Q: What does detailed balance with unit sticking on RPBE//rev-vdW-DF2 give for C2H4/Ir(100) (remark: the same calculation in rev-vdW-DF2 missed its lab check on binding energies)?
A: The log10 of the desorption rate constant in s⁻¹ (200 °C) is 7.4, the log10 of the desorption rate constant in s⁻¹ (300 °C) is 9.0 and the log10 of the desorption rate constant in s⁻¹ (400 °C) is 10.1.

Q: What does detailed balance with unit sticking on r2SCAN+rVV10//rev-vdW-DF2 give for SiI3N(C(CH3)(NCH3))(CH3) adsorbed on Co/Si-terminated CoSi2(110) (remark: the same calculation in rev-vdW-DF2 missed its lab check on binding energies; a lower, chelated state may have been missed; some starts fell apart, so it may be short-lived)?
A: The log10 of the desorption rate constant in s⁻¹ (200 °C) is 8.3, the log10 of the desorption rate constant in s⁻¹ (300 °C) is 10.5 and the log10 of the desorption rate constant in s⁻¹ (400 °C) is 12.0.

Task: estimate the detailed balance with unit sticking on rev-vdW-DF2 result for cyclo[CH2CH2CH2CH2CH2CH2CHCH] adsorbate on the Al/Cu-terminated (101) surface of the θ phase of CuAl2 (remark: this method missed its lab check on binding energies).
Answer: log10 of the desorption rate constant in s⁻¹ (200 °C) 10.1, log10 of the desorption rate constant in s⁻¹ (300 °C) 11.3 and log10 of the desorption rate constant in s⁻¹ (400 °C) 12.0

Q: What does detailed balance with unit sticking on rev-vdW-DF2 give for Mo((CH3)3CN)2(N(CH3)2)2 adsorbed on Si-terminated Mo3Si(110) (remark: this method missed its lab check on binding energies)?
A: The log10 of the desorption rate constant in s⁻¹ (200 °C) is -9.7, the log10 of the desorption rate constant in s⁻¹ (300 °C) is -3.8 and the log10 of the desorption rate constant in s⁻¹ (400 °C) is 0.3.

Task: estimate the detailed balance with unit sticking on optB88-vdW//rev-vdW-DF2 result for Ni(Me-amd)2 adsorbed on Ni/Si-terminated NiSi(010) (axes b < a < c) (Me-amd: N,N'-dimethylacetamidinate) (remark: the same calculation in rev-vdW-DF2 missed its lab check on binding energies; the surface itself rearranges; some starts fell apart, so it may be short-lived).
Answer: log10 of the desorption rate constant in s⁻¹ (200 °C) -28.9, log10 of the desorption rate constant in s⁻¹ (300 °C) -20.1 and log10 of the desorption rate constant in s⁻¹ (400 °C) -13.9

Task: estimate the detailed balance with unit sticking on optB88-vdW//rev-vdW-DF2 result for Al(C2H5)3 on Al-terminated ZrAl3(110) with the ZrAl₃-type (D0₂₃) structure (remark: the same calculation in rev-vdW-DF2 missed its lab check on binding energies; some starts fell apart, so it may be short-lived).
Answer: log10 of the desorption rate constant in s⁻¹ (200 °C) 5.3, log10 of the desorption rate constant in s⁻¹ (300 °C) 7.6 and log10 of the desorption rate constant in s⁻¹ (400 °C) 9.2

Task: estimate the detailed balance with unit sticking on optB88-vdW//rev-vdW-DF2 result for AlH2I adsorbed on Al-terminated Ni2Al3(10-11) (remark: the same calculation in rev-vdW-DF2 missed its lab check on binding energies).
Answer: log10 of the desorption rate constant in s⁻¹ (200 °C) -9.6, log10 of the desorption rate constant in s⁻¹ (300 °C) -5.0 and log10 of the desorption rate constant in s⁻¹ (400 °C) -1.8

Task: estimate the detailed balance with unit sticking on RPBE//rev-vdW-DF2 result for adsorbed CH3NCH2 on Al/Ru-terminated RuAl(110) (remark: the same calculation in rev-vdW-DF2 missed its lab check on binding energies).
Answer: log10 of the desorption rate constant in s⁻¹ (200 °C) 9.1, log10 of the desorption rate constant in s⁻¹ (300 °C) 10.6 and log10 of the desorption rate constant in s⁻¹ (400 °C) 11.7